DFT results

When the aqueous cleavage of the Si-O bond of Si(CH2Cl)(OH)2-OSiH3 (a cluster model of a low-k film or a silane's monolayer) by acid hydrolysis with H3O⁺ (3 additional explicit water molecules, 1 M etchant, associative mechanism) is calculated with ωB97M-V/SMD//B3LYP-D4 (remark: this method missed its lab check; probably too high, as the hydronium must stay beside the bond), the reactant-complex free energy at 25 °C, referenced to the free reactants is 35.6 kJ mol⁻¹, the free energy of the adduct intermediate relative to the isolated reactants at 25 °C is 87.2 kJ mol⁻¹, the free-energy change from the separated reactants to the second transition state (Si–O bond scission accompanied by hydrogen transfer) at 25 °C is 93.6 kJ mol⁻¹ and the ΔGPC relative to isolated reactants (T = 25 °C) is 55.5 kJ mol⁻¹.
When the gas-phase ion-pair formation e⁻ + TiCl(NMe2)2 → TiCl(NMe2)⁺ + NMe2⁻ + e⁻ is calculated with ωB97M-V//ωB97X-D3(BJ) (remark: not checked against measurements), the 0 K thermochemical threshold energy is 9.69 eV.
We ran rev-vdW-DF2 on cyclo[CH(Si)CHCHCHCH] adsorbed on Ni/Si-terminated NiSi(010) (axes b < a < c) and found that its adsorbate net charge from Bader charge analysis is -0.91 e, its adsorption-induced work function change at a coverage of one adsorbate per 1.16 nm² is -0.75 eV and its highest-frequency harmonic mode of the adsorbate is 3092 cm^-1.
When an O atom (bonded to 4 Hf at 2.05 to 2.69 Å; 2.1 Å from the defect's centre; 3.4 Å into the amorphous HfO2 from the electrode's outer plane) at an O vacancy (2.2 Å into the amorphous HfO2 from the electrode's outer plane) in a stack of Ru(0001)/a-HfO2/Ru(0001) is calculated with r2SCAN ΔSCF (remark: atoms' shifts narrowly missed their lab check; one small model of the interface; the stack has a lower, rebuilt form; includes a wider rearrangement of the stack; the oxide's binding energies are probably too high), the O 1s CEBE (zero at EF, scale calibrated to one measured line) is 530.28 eV.